## La3Sc2Ge3 [P63/mcm]
r²SCAN results
number of electrons outside the atoms per formula unit: 0.12